Calculated properties

Formula; System; Theory; Remark; Result
pristine Si(001)(2×1); band of the bend of SiH bonded to Ge and two Si (2 modes per cell) at the reacting site after the step SiH3CH3(g) → SiH2CH3* + H* (at the two atoms of one dimer (bare Si and bare Ge)), slab model with a cell area of 2.4 nm²; r²SCAN+rVV10; the product may have lower forms; "harmonic wavenumber (intensity-weighted mean) 618 cm-1; harmonic wavenumber with D in place of H 459 cm-1"
NH2-terminated α-cristobalite SiO2(101) (4.9 NH2/nm²); gain peak (mostly the antisymmetric N-H stretch of NH2 bonded to Hf and Si) in the infrared difference spectrum (after less before, reacting groups only, field normal to the surface, 20 cm-1 line width) of the step N-H* + HfCl4 → N-HfCl3* + HCl, slab model with a cell area of 1.6 nm²; r²SCAN+rVV10; "such values missed their lab check in r2SCAN+rVV10; one of several forms of this termination; the product may have lower forms"; harmonic wavenumber 3476 cm-1